{"compound": "BiCa2NSr", "space_group": "No. 123", "method": "DFT-PBEsol", "shear modulus [GPa]": 46, "Young's modulus E [GPa]": 108}
{"compound": "Bi2Pt3Sn", "space_group": "No. 194", "system": "compare: mixture", "method": "RPBE against the same mixture relaxed again", "RPBE energy relative to the mixture of competing phases [meV/atom]": 22}